Computed values

* Cd$_7$MgSe$_3$Te$_5$ in Cm, -0.5% uniaxial deformation along [010]: PET-OMAD-S (machine-learned potential) E$_{strained}$ − E$_{unstrained}$ 0.085 meV atom⁻¹, σ (uniaxial, tension positive) -0.178 GPa
* Sn$_2$Mg$_2$STe$_3$ in Pmmm, ε$_{biax}$ = +3% in the (001) plane: SevenNet-l3i5 (machine-learned potential) E$_{strained}$ − E$_{unstrained}$ 12.76 meV atom⁻¹, mean in-plane stress σ$_∥$ (positive = tensile) 2.394 GPa
* GeSi11 in P-4m2, +2.4% biaxial strain in the (001) plane: PBE E$_{strained}$ − E$_{unstrained}$ 11.60 meV atom⁻¹, mean in-plane stress σ$_∥$ (positive = tensile) 3.657 GPa
* MoNbZrN$_3$ in P2$_1$/m, -1% uniaxial deformation along [001]: MACE-MPA-0 (machine-learned potential) (remark: doubtful: it relaxed to a cell whose proportions differ from the given one's by over 8%) E$_{strained}$ − E$_{unstrained}$ 1.061 meV atom⁻¹, σ (uniaxial, tension positive) -3.018 GPa
* wurtzite ZnS in P6$_3$mc, ε$_{biax}$ = +0.75% in the (10$\bar{1}$0) plane: PET-MAD-S 1.6 (machine-learned potential) E$_{strained}$ − E$_{unstrained}$ 0.995 meV atom⁻¹, mean in-plane stress σ$_∥$ (positive = tensile) 1.037 GPa
* InBiBr$_6$, two-dimensional crystal, biaxial in-plane strain ε = +2.4%: PBEsol E$_{strained}$ − E$_{unstrained}$ 3.069 meV atom⁻¹, mean in-plane stress (σ$_{xx}$ + σ$_{yy}$)/2 (negative in compression) 0.433 N/m
* BaCaTi2O6 in P4/mmm, tetragonal, under uniaxial strain of -2% in the [001] direction: r2SCAN+SOC E$_{strained}$ − E$_{unstrained}$ 4.632 meV atom⁻¹, σ (uniaxial, tension positive) -6.306 GPa
* Ga$_3$InTeSe$_3$ in P3m1, +1.5% (0001) biaxial strain, out-of-plane dimension fixed: r2SCAN+rVV10 E$_{strained}$ − E$_{unstrained}$ 4.053 meV atom⁻¹, mean in-plane stress σ$_∥$ (positive = tensile) 1.542 GPa